First-principles data

Q: What does r²SCAN+rVV10 give for TlAgHg2Cl6 (C2/c, #15)?
A: The mean Bader charge (Tl) is 0.78 e, the mean Bader charge (Ag) is 0.60 e, the mean Bader charge (Hg) is 0.90 e and the mean Bader charge (Cl) is -0.53 e.

Q: What does r2SCAN give for L12-ordered CuAu3?
A: The mean Bader charge (Cu) is 0.42 e and the mean Bader charge (Au) is -0.14 e.

Task: estimate the r2SCAN result for Ca3Zn4P2 (P-62m, #189).
Answer: mean Bader charge (Ca) 1.38 e, mean Bader charge (Zn) -0.23 e and mean Bader charge (P) -1.61 e

Task: estimate the r2SCAN result for Zr2S (Pnma).
Answer: mean Bader charge (Zr) 0.83 e and mean Bader charge (S) -1.66 e

Q: What does r2SCAN give for Y4Ga2Ge5 (P2/m, #10)?
A: The mean Bader charge (Y) is 1.62 e, the mean Bader charge (Ga) is -0.77 e and the mean Bader charge (Ge) is -0.99 e.

Task: estimate the r2SCAN result for cubic zirconium nitride.
Answer: mean Bader charge (Zr) 1.98 e and mean Bader charge (N) -1.98 e

Q: What does r²SCAN+rVV10 give for TlAsCl4 (P21/c, #14)?
A: The mean Bader charge (Tl) is 0.76 e, the mean Bader charge (As) is 1.37 e and the mean Bader charge (Cl) is -0.53 e.

Task: estimate the r2SCAN result for MoNi14Rh (Amm2).
Answer: mean Bader charge (Mo) 0.77 e, mean Bader charge (Ni) -0.02 e and mean Bader charge (Rh) -0.47 e

Q: What does r2SCAN give for Zr2B (Cmcm, #63)?
A: The mean Bader charge (Zr) is 0.63 e and the mean Bader charge (B) is -1.25 e.

Q: What does r²SCAN+rVV10 give for YOAt (P4/nmm, #129)?
A: The mean Bader charge (Y) is 2.14 e, the mean Bader charge (O) is -1.44 e and the mean Bader charge (At) is -0.70 e.

Task: estimate the r2SCAN result for Sr2Cu6Ge2P3 (I4/mmm, #139).
Answer: mean Bader charge (Sr) 1.37 e, mean Bader charge (Cu) 0.14 e, mean Bader charge (Ge) -0.36 e and mean Bader charge (P) -0.95 e

Q: What does r2SCAN give for Pt2RhGa (P4/mmm, #123)?
A: The mean Bader charge (Pt) is -0.43 e, the mean Bader charge (Rh) is -0.05 e and the mean Bader charge (Ga) is 0.91 e.

Q: What does r²SCAN+rVV10 give for Hf4SnTe5 (C2/m, #12)?
A: The mean Bader charge (Hf) is 1.66 e, the mean Bader charge (Sn) is -1.60 e and the mean Bader charge (Te) is -1.00 e.

Q: What does r2SCAN give for SrLa4Al5 (P4/mmm, #123)?
A: The mean Bader charge (Sr) is 1.23 e, the mean Bader charge (La) is 1.10 e and the mean Bader charge (Al) is -1.13 e.

Q: What does r²SCAN+U give for Mg2MnF6 (P-31m, #162)?
A: The mean Bader charge (Mg) is 1.79 e, the mean Bader charge (Mn) is 1.68 e and the mean Bader charge (F) is -0.88 e.

Task: estimate the r2SCAN result for Sc4GeAsSe2 (P2/m, #10).
Answer: mean Bader charge (Sc) 1.64 e, mean Bader charge (Ge) -1.90 e, mean Bader charge (As) -1.79 e and mean Bader charge (Se) -1.43 e